Computed values

Crystal  Case  Functional  Remark  Initial-state O 1s binding-energy shift (relative to its element's mean in the defect-free film) [eV]  Initial-state O 1s binding-energy shift (relative to the same atom without the defect) [eV]
amorphous InGaZnO4 quenched at 270 K/ps  O atom (bonded to 2 In and 1 Ga; 3.02 Å from the defect) at interstitial H (charge +1; as a hydroxyl; nearest metals Ga at 2.6 Å, Zn at 2.7 Å, In at 2.7 Å, In at 3.0 Å and In at 3.0 Å)  DFT-r2SCAN  not checked against measurements; a learned potential made the glass; includes a lasting rearrangement of the glass; without the cell's charged background, about 0.2 eV higher per unit of positive charge; with the core hole its sign may differ  0.35  -0.11